Calculations on monoclinic BaAu2(SO4)4 (C2/m) with GW (G₀W₀@r²SCAN) yield a calculated band gap of 4.69 eV.
Calculations on monoclinic Ba3CuAg (C2/m) with r²SCAN+rVV10 yield a calculated band gap of 0.00 eV.
With HSE06, we obtain for hexagonal Na2MnH9 (P-62m) a calculated band gap of 5.25 eV.
With HSE06, we obtain for LaIrGe2Si (I4mm) a calculated band gap of 0.00 eV.